Calculated properties

The As-Ga pair (AsTe–GaCd) in cubic cadmium telluride was studied in HSE06 (remark: the host may rearrange around As_Te(+1)), where its association energy for p-type limit, EF = Ev (positive if bound) equals 0.26 eV.

Within r2SCAN with HSE06 band edges, a La atom occupying a Ba lattice site (LaBa) in Ba6Sc2Al4O15 (space group P2/c, #13) (Wyckoff position 4g (0.5, 0.25, 0.58)) is found to have an unpaired-electron count n_unp at a net charge of +1 of 0.00, an unpaired-electron count n_unp at a net charge of 0 of 1 and an unpaired-electron count n_unp at a net charge of -1 of 0.00.

Within r2SCAN, the (20-1) surface of Sc3FeSi3 (space group C2/m) (ending in Sc over Sc2Si) is found to have a work function Φ of 3.00 eV.

H in an interstitial position (H_i) in La4N2Se3 (space group C2/c, #15) (at the chemical potential limit most favorable to the defect) was studied in r2SCAN+rVV10 with HSE06 band edges, where its ΔEf(q = +1) with the Fermi energy at the VBM equals -0.98 eV and its ΔEf(q = -1) with the Fermi energy at the VBM equals 2.54 eV.

N vacancy in C14H10N6S4Zn (space group P21212) (site 4c at 0.11 0.05 0.4) was studied in HSE06 (remark: further charges may be stable), where its (+/0) charge transition level above the VBM equals 1.97 eV and its (+/0) charge transition level below the CBM equals 0.67 eV.

A Se vacancy (VSe) in Y2TeSe2 (space group Immm, #71) (at the chemical potential limit most favorable to the defect) was studied in r2SCAN+rVV10 with HSE06 band edges (remark: further charges may be stable), where its formation energy (EF = Eg/2) equals 1.42 eV.

Within r2SCAN+rVV10, a (20-1)-oriented SrAg2SnSe2S2 surface (space group C2, #5) (top layer half a layer of Sr, then S) is found to have a vertical relaxation of surface strontium (negative towards the centre of the slab) of -0.62 Å.

A Co atom occupying a Mg lattice site (CoMg) in MgCdTeSe (space group R3m, #160) (at the chemical potential limit most favorable to the defect) was studied in r2SCAN+rVV10 with HSE06 band edges, where its ΔEf(q = 0) with the Fermi energy at the VBM equals 0.45 eV and its ΔEf(q = -1) with the Fermi energy at the VBM equals 1.89 eV.

A Ti atom occupying a Hf lattice site (TiHf) in monoclinic hafnium oxide (space group P21/c, #14) was studied in HSE06, where its emission FWHM at 300 K for hole capture in charge state -1 equals 0.67 eV.

Within r2SCAN, a (001)-oriented ordered Ta0.2Nb0.8Mo surface (space group P4/mmm, #123) (top layer half a layer of Nb, then Mo and Ta) is found to have a work function Φ of 3.53 eV.

Within r2SCAN+rVV10, a (010)-oriented Eu2CdAs2 surface (space group Cmc21, #36) (top layer Eu, then As) is found to have a work function Φ of 2.60 eV.

An In interstitial (In_i) in In2GeS4 (space group Pnma, #62) was studied in r2SCAN with HSE06 band edges, where its unpaired-electron count n_unp at a net charge of +3 equals 0.00, its unpaired-electron count n_unp at a net charge of +2 equals 1 and its unpaired-electron count n_unp at a net charge of +1 equals 0.00.

a (10-11)-oriented BaAu2 surface (space group P6/mmm, #191) (top layer Au, then Ba) was studied in r2SCAN, where its work function Φ equals 2.83 eV.

Within r2SCAN, a (111)-oriented C15 LaIr2 surface (top layer La, then 3 Ir) is found to have a work function Φ of 1.88 eV.

a (100)-oriented Ba3GaS4Br surface (space group Pnma, #62) (top layer Br, then S) was studied in r2SCAN+rVV10, where its E_surf equals 0.75 J/m2.

A Li atom occupying a Cd lattice site (LiCd) in wurtzite cadmium sulfide (space group P63mc, #186) (at the chemical potential limit most favorable to the defect) was studied in r2SCAN+rVV10 with HSE06 band edges (remark: further charges may be stable), where its ΔEf(q = +1) with the Fermi energy at the VBM equals 1.05 eV and its ΔEf(q = -1) with the Fermi energy at the VBM equals 1.51 eV.

The (10-1) surface of Ag2CO3 (space group P21/m) (ending in 2 O over C) was studied in r2SCAN, where its E_surf equals 0.19 J/m2.

An O vacancy (VO) in barium cadmium tantalate (space group P-3m1, #164) (crystallographic site 6i, (x, y, z) = (0.18, 0.82, 0.69)) was studied in r2SCAN with HSE06 band edges (remark: further charges may be stable), where its emission FWHM at 300 K for hole capture in charge state 0 equals 0.68 eV.

Within r2SCAN, a (010)-oriented y-yttrium disilicate surface (top layer half a layer of Y, then 2 O) is found to have a calculated band gap energy at the crystal face of 4.13 eV.

Within r2SCAN with HSE06 band edges, an As atom occupying a Sb lattice site (AsSb) in half-Heusler ScPtSb (at the chemical potential limit most favorable to the defect) is found to have a formation energy (EF = Eg/2) of 0.16 eV.

The (001) surface of In2AlP3 (space group I-4m2) (ending in half a plane of In over P and In, from the bulk band edges) was studied in r2SCAN, where its ionization potential equals 4.57 eV.

Within r2SCAN, a (31-1)-oriented Sr2Cu2ZrS5 surface (space group C2/m, #12) (top layer Cu, then SrS, from the bulk band edges) is found to have an ionization potential of 3.95 eV.

Within HSE06, a (101)-oriented chalcopyrite silver gallium selenide surface (top layer Ag, then Se, from the bulk band edges) is found to have an ionization potential of 5.81 eV.

The Hf-N pair (HfZr–NO) in m-zirconia was studied in PBE0, where its association energy for (Hf_Zr-N_O)^4+ formed from Hf_Zr^0 + N_O^4+ (positive if bound) equals 0.01 eV, its association energy for (Hf_Zr-N_O)^2+ formed from Hf_Zr^0 + N_O^2+ (positive if bound) equals 0.04 eV and its association energy for (Hf_Zr-N_O)^- formed from Hf_Zr^0 + N_O^- (positive if bound) equals 0.00 eV.

A Co atom occupying a Cu lattice site (CoCu) in Cu2HgSiTe3S (space group Cm, #8) was studied in r2SCAN+rVV10 with HSE06 band edges (remark: further charges may be stable), where its unpaired-electron count n_unp at a net charge of +1 equals 3 and its unpaired-electron count n_unp at a net charge of 0 equals 2.

Within r2SCAN+rVV10, a (010)-oriented TlBi2Cl7 surface (space group P-1, #2) (top layer Cl, then Cl and Cl, from the bulk band edges) is found to have an electron affinity of 3.97 eV.

Within r2SCAN, a (001)-oriented Sr5Sn3 surface (space group I4/mcm, #140) (top layer half a layer of Sn, then 2 Sr) is found to have a tensile surface stress τ averaged over in-plane directions of -0.7 N/m.

Within r2SCAN, a (11-1)-oriented monoclinic praseodymium scandium borate surface (top layer O, then 2 O) is found to have an E_surf of 0.91 J/m2.

Within PBE0, La on Zr's site next to Ta on Hf's site in HfZrO4 (space group Pc) (an ordered alloy) (remark: some electrons of La_Zr–Ta_Hf(-4) may be the host's own) is found to have a metastable (3−/4−) charge transition level above the VBM of 5.53 eV.

Within r2SCAN with HSE06 band edges, In vacancy in InAlN2 (space group Pmc21) is found to have a ZPL energy for hole capture by the -1 charge state of 1.44 eV, a reorganization energy for hole capture by the q = -1 defect of 0.35 eV, an average phonon energy for hole capture in charge state -1 of 57 meV, a Huang–Rhys factor S (lower bound, hole capture, q = -1) of 6.1, a classical hole capture barrier (q = -1) of 0.87 eV and a peak photon energy emitted if hole capture by the -1 charge state is radiative of 1.10 eV.

Within r2SCAN with HSE06 band edges, a Mo-on-Mg antisite defect (MoMg) in MgMoO4·H2O (space group P-1, #2) is found to have an unpaired-electron count n_unp at a net charge of +3 of 1, an unpaired-electron count n_unp at a net charge of +2 of 2 and an unpaired-electron count n_unp at a net charge of +1 of 3.

Within r2SCAN, Se in dilute solid solution in L12 Ni3Cu (remark: it replaces Cu) is found to have a heat of solution ΔH_sol at the solubility limit of 0.97 eV and a ΔV of 3.8 Å³ per solute atom.